Computed values

bare Rh(111) substrate, ordered monolayer of the phosphonic acid C2H7O3P (R-PO(OH)2 → RPO3H* + ½ H2, R = ethyl) / optB88-vdW on rev-vdW-DF2 geometries (remark: this kind of calculation missed its lab check) / surface density that minimises the energy per adsorbed molecule (3.22, 4.02 and 4.6 compared): 4.02 molecules/nm²
hydroxylated wurtzite ZnO(0001), with 5.6 bridging OH per nm², ordered monolayer of the silanetriol C10H7F17O3Si (O-H* + R-Si(OH)3 → O-Si(OH)2R* + H2O, R = 1H,1H,2H,2H-perfluorodecyl) / optB88-vdW on rev-vdW-DF2 geometries (remark: this kind of calculation missed its lab check; the polar slab has an unscreened field; the silanes aren't cross-linked; at one density or more, protons moved, so the layer isn't quite the equation's product; at one density or more, includes a rearrangement of the surface) / surface density that minimises the energy per adsorbed molecule (2.22, 2.77 and 3.7 compared): 2.77 molecules/nm²
bare Al(111) substrate, ordered monolayer of the phosphonic acid C12H27O3P (R-PO(OH)2 → RPO3* + H2, R = dodecyl) / rev-vdW-DF2 (remark: this kind of calculation missed its lab check; at one density or more, the molecules pull a cation off the surface, and may etch it) / surface density that minimises the energy per adsorbed molecule (3.63, 4.15 and 4.84 compared): 4.84 molecules/nm²
bare Ag(111), ordered monolayer of the carboxylic acid C13H23F3O2 (R-COOH → RCOO* + ½ H2, R = 12,12,12-trifluorododecyl) / r2SCAN+rVV10 on rev-vdW-DF2 geometries (remark: this kind of calculation missed its lab check) / surface density that minimises the energy per adsorbed molecule (3.47, 3.97 and 4.63 compared): 4.63 molecules/nm²
4H-SiC(0001) surface with 1 ML OH (one per outermost Si atom), ordered monolayer of the silanetriol C6H8O3Si (O-H* + R-Si(OH)3 → O-Si(OH)2R* + H2O, R = phenyl) / rev-vdW-DF2 (remark: this kind of calculation missed its lab check; on the hexagonally stacked one of this polytype's two terraces; the silanes aren't cross-linked) / surface density that minimises the energy per adsorbed molecule (3.49, 4.07 and 4.88 compared): 3.49 molecules/nm²
bare CoSi2(111), ending in a Si-Co-Si trilayer, ordered monolayer of the amine C10H6F17N (R-NH2 → RNH2*, R = 1H,1H,2H,2H-perfluorodecyl) / r2SCAN+rVV10 on rev-vdW-DF2 geometries (remark: this kind of calculation missed its lab check) / surface density that minimises the energy per adsorbed molecule (2.34, 2.73 and 3.28 compared): 2.34 molecules/nm²
clean monoclinic ZrO2(-111), ordered monolayer of the carboxylic acid C7H5F9O2 (R-COOH → RCOO* + H*, R = 1H,1H,2H,2H-perfluorohexyl, H* on a surface anion) / r2SCAN+rVV10 on rev-vdW-DF2 geometries (remark: this kind of calculation missed its lab check) / packing density with the lower energy per molecule (2.25 vs. 3.38): 2.25 molecules/nm²
bare (1-102)-oriented α-Al2O3 substrate, ordered monolayer of the alcohol C12H26O (R-OH → RO* + H*, R = dodecyl, H* on a surface anion) / optB88-vdW on rev-vdW-DF2 geometries (remark: this kind of calculation missed its lab check) / packing density with the lower energy per molecule (2.74 vs. 4.11): 4.11 molecules/nm²
bare Ir(111) substrate, ordered monolayer of the amine C10H6F17N (R-NH2 → RNH2*, R = 1H,1H,2H,2H-perfluorodecyl) / r2SCAN+rVV10 on rev-vdW-DF2 geometries (remark: this kind of calculation missed its lab check) / surface density that minimises the energy per adsorbed molecule (2.24, 2.62 and 3.14 compared): 2.24 molecules/nm²
clean monoclinic HfO2(001), ordered monolayer of the thiol C11H22S (R-SH → RS* + H*, R = undec-10-enyl, H* on a surface anion) / BEEF-vdW on rev-vdW-DF2 geometries (remark: this kind of calculation missed its lab check; at one density or more, includes a rearrangement of the surface) / packing density with the lower energy per molecule (2.53 vs. 3.79): 2.53 molecules/nm²
bare WC(0001), ending in W, ordered monolayer of the phosphonic acid C6H7O3P (R-PO(OH)2 → RPO3H* + ½ H2, R = phenyl) / r2SCAN+rVV10 on rev-vdW-DF2 geometries (remark: this kind of calculation missed its lab check) / surface density that minimises the energy per adsorbed molecule (3.42, 3.9 and 4.55 compared): 4.55 molecules/nm²
bare W(110) substrate, ordered monolayer of the thiol C11H25NS (R-SH → RS* + ½ H2, R = 11-aminoundecyl) / optB88-vdW on rev-vdW-DF2 geometries (remark: this kind of calculation missed its lab check) / surface density that minimises the energy per adsorbed molecule (3.54, 4.04 and 4.72 compared): 3.54 molecules/nm²
bare Ni(111), ordered monolayer of the amine C4H11N (R-NH2 → RNH2*, R = butyl) / BEEF-vdW on rev-vdW-DF2 geometries (remark: this kind of calculation missed its lab check) / surface density that minimises the energy per adsorbed molecule (3.85, 4.81 and 5.5 compared): 3.85 molecules/nm²
bare Ti(0001) substrate, ordered monolayer of the thiol C6H6S (R-SH → RS* + ½ H2, R = phenyl) / r2SCAN+rVV10 on rev-vdW-DF2 geometries (remark: this kind of calculation missed its lab check; r2SCAN+rVV10's magnetism here may be an artefact; at one density or more, a ring has leant over, and binds through its carbons; at one density or more, without spin, though the layer may be magnetic; at one density or more, a packing with broken molecules is lower, so the layer may not last) / surface density that minimises the energy per adsorbed molecule (3.37, 3.85 and 4.49 compared): 3.85 molecules/nm²
unpassivated (110) face of rutile-structured TiO2, ordered monolayer of C6H6O (R-OH → RO* + H*, R = phenyl, H* on a surface anion) / rev-vdW-DF2 (remark: this kind of calculation missed its lab check; sensitive to the slab's thickness; at one density or more, not every molecule is bonded to the surface; at one density or more, protons moved, so the layer isn't quite the equation's product) / surface density that minimises the energy per adsorbed molecule (2.61, 3.49 and 5.23 compared): 2.61 molecules/nm²
bare (010) facet of the β polymorph of Ga2O3, ordered monolayer of the phosphonic acid C4H11O3P (R-PO(OH)2 → RPO3H* + H*, R = butyl, H* on a surface anion) / BEEF-vdW on rev-vdW-DF2 geometries (remark: this kind of calculation missed its lab check; at one density or more, protons moved, so the layer isn't quite the equation's product; at one density or more, includes a rearrangement of the surface) / surface density that minimises the energy per adsorbed molecule (1.46, 2.91 and 4.37 compared): 1.46 molecules/nm²